First-principles data

At the vdW-DF2 level, Ta2W2MoRu5 in P2/m shows a DOS within ~0.4 eV of E_F of 0.704 states/eV per atom.

At the DFT-PBEsol level, TiCo4Al3 in I4/mmm shows a DOS within ~0.4 eV of E_F of 0.595 states/eV per atom, a spin polarization around the Fermi energy of 19.79 % and a largest single-site spin moment (m_max) of 0.267 Bohr magnetons.

According to r2SCAN+D3(BJ), a vanadium atom occupying a Nb lattice site (site 1 of 2) in niobium diselenide in P63/mmc (site fraction 1/12) has a DOS within ~0.4 eV of E_F of 0.453 states/eV per atom, a spin polarization around the Fermi energy of -26.64 %, a total spin moment m_s of the cell of 3.35 Bohr magnetons and a largest single-site spin moment (m_max) of 1.654 Bohr magnetons.

At the r2SCAN-L level, NiBiTe in Pmn21 shows a DOS within ~0.4 eV of E_F of 0.537 states/eV per atom.

At the DFT-r2SCAN level, a neutral Mo vacancy defect (site 1 of 2) in NbWMo2C2 in P21 (24-site supercell) shows a DOS within ~0.4 eV of E_F of 0.462 states/eV per atom.

At the DFT-PBEsol level, Ca2MgZnBi4 in C2 (remark: doubtful) shows a DOS within ~0.4 eV of E_F of 0.189 states/eV per atom.

According to DFT-PBEsol, a P atom occupying a S lattice site in a sheet of manganese disulfide (site fraction 1/24) (remark: doubtful: the moment doesn't fit the electron count, so bands are partly filled on this k-mesh) has a DOS within ~0.4 eV of E_F of 0.394 states/eV per atom, a spin polarization around the Fermi energy of -26.16 %, a total spin moment m_s of the cell of 31.82 Bohr magnetons and a largest single-site spin moment (m_max) of 2.593 Bohr magnetons.

According to TPSS, Mg6YAg4 in P-6m2 has a DOS within ~0.4 eV of E_F of 0.438 states/eV per atom.

According to HISS, MnFeIrAl in R3m has a DOS within ~0.4 eV of E_F of 0.310 states/eV per atom, a spin polarization around the Fermi energy of -11.54 % and a largest single-site spin moment (m_max) of 4.151 Bohr magnetons.

According to r2SCAN+SOC, Ru substituting for Ta in LiBa3Ta2O9 in P-3m1 (1 in 6) has a DOS within ~0.4 eV of E_F of 0.371 states/eV per atom.

At the DFT-PBEsol level, AgIn5 in P4/mmm shows a DOS within ~0.4 eV of E_F of 0.432 states/eV per atom.

At the DFT-HSE06 level, Fe2Co5Pd5 in C2/m (remark: doubtful: the cells may be in different spin or electronic states, so their differences needn't come from the stated change) shows a DOS within ~0.4 eV of E_F of 0.343 states/eV per atom and a spin polarization around the Fermi energy of -42.28 %.

According to DFT-r2SCAN, Sc4Hf3TaN8 in R-3m has a DOS within ~0.4 eV of E_F of 0.251 states/eV per atom.

According to DFT-PBEsol, a Se atom occupying an O lattice site (next to 2 Ca and 3 Ti) in CaTi2O4 in Cmcm (site fraction 1/24) has a DOS within ~0.4 eV of E_F of 0.427 states/eV per atom.

According to DFT (LDA), Zn substituting for Al (site 5 of 5) in Ni2Al9 in P21/c (1 in 36) has a DOS within ~0.4 eV of E_F of 0.322 states/eV per atom.

At the r2SCAN-L level, a Sb atom occupying a W lattice site in Ta2WN3 in P3 (site fraction 1/6) shows a DOS within ~0.4 eV of E_F of 0.302 states/eV per atom.